bare (110) face of NiAl, Si atom (in Br3Si; bonded to 3 Br, and to Ni of the surface) of reacted SiBr4 (split into Br3Si (on Al and Ni) and Br (on Al and Ni)), surface coverage 1.08 nm⁻²
functional: r2SCAN+rVV10
remark: other products may be lower
minimum bond distance r_min(Si–Br): 2.25 Å
maximum bond distance r_max(Si–Br): 2.34 Å
adsorbate–surface Si–Ni bond length: 2.17 Å
vertical distance above the highest heavy atom of the adsorbate-free surface: 2.1 Å